Simulation summary

Task: estimate the HSE06 result for Li replacing Al paired with C replacing N in AlN (charge -2, spin 1/2, about C3v symmetry, nucleus: N with 3 Al at 1.82 to 1.83 Å and 1 Li at 1.99 Å, 3.33 Å from the atom with the most spin, mean of 3 alike).
Answer: principal ¹⁴N hyperfine value (smallest in size) 2.02 MHz, principal ¹⁴N hyperfine value (middle in size) 2.03 MHz, principal ¹⁴N hyperfine value (largest in size) 4.97 MHz and core-polarization part of the isotropic ¹⁴N hyperfine coupling -0.82 MHz